Formula  Symmetry  Theory  Density of states within about 0.4 eV of the Fermi energy [states/eV per atom]
TiMo5 intermetallic  P-1, #2  SOGGA  0.596